Calculated properties

We ran r2SCAN meta-GGA on the (001) face of Co-Pt-Ni compound Co2PtNi8 (space group C2/m, #12) (16.1 Å film) and found that its E_surf is 2.7 J m⁻².
When a neutral tantalum vacancy (V_{Ta}) in zirconium tantalum carbide (ZrTaC2) (space group C2/m, #12) (32-atom cell) is calculated with DFT (PBEsol), the mean radial displacement of the defect's first coordination shell (positive outward) is 0.109 Å and the displacement d_max of the most displaced host atom is 0.162 Å.
When Cr4N (space group Fdd2) is calculated with GAM, the near-Fermi-level density of states (DOS, window half-width ≈ 0.2 eV) is 1.104 states/eV per atom.
When gold incorporated on the palladium sublattice (Au_{Pd}) (site 2 of 3) in Ba-Pd-In-Sn compound Ba2Pd4InSn3 (space group C222, #21) (1 in 12) is calculated with r2SCAN meta-GGA, the near-Fermi-level density of states (DOS, window half-width ≈ 0.4 eV) is 0.559 states/eV per atom.